First-principles data

compound  symmetry  case  theory  remark  result  observed
tetragonal nickel germanide NiGe  No. 129  (110) in-plane biaxial strain of -1.5%  SCAN+rVV10  -  density of states within about 0.2 eV of the Fermi level 0.291 states/eV per atom; mean Fermi velocity 6.204 10⁵ m/s; energy relative to the unstrained cell 7.397 meV/atom; mean in-plane stress, positive in tension -6.778 GPa  -
monoclinic Si  No. 12  +2% axial strain along [100] at fixed cross-section  HSE12s  -  computed band gap 0.86 eV  unstrained Si (diamond structure, Fd-3m): band gap 1.1 eV (0 K)
Au3Ag3Sn2  P-6m2  -  TM  -  energy of formation -0.10 eV/atom  -
cubic cesium rubidium arsenide CsRb2As  No. 225  -  PET-OMat-S (machine-learned potential)  -  volume 41.4 Å³/atom  -
YZr2Ni2  I4/mmm  -  MACE-MPA-0 (machine-learned potential)  doubtful: it relaxed to a cell whose proportions differ from the given one's by over 8%; without LO-TO splitting  top optical phonon 220 cm-1  -
monoclinic Sr2N2Cl  No. 15  (001) in-plane biaxial strain of -1%  MACE-MPA-0 (machine-learned potential)  -  energy relative to the unstrained cell 1.202 meV/atom; mean in-plane stress, positive in tension -0.946 GPa  -
CuAlS2  P63/mmc  +2.4% uniaxial strain along [11-20], other dimensions held  DFT-r2SCAN  -  energy relative to the unstrained cell 3.906 meV/atom; uniaxial stress, positive in tension 2.738 GPa  -
tetragonal sodium gallium tin sulfide NaGaSnS4  No. 82  -  PET-OMAD-S (machine-learned potential)  -  energy of formation -0.70 eV/atom  -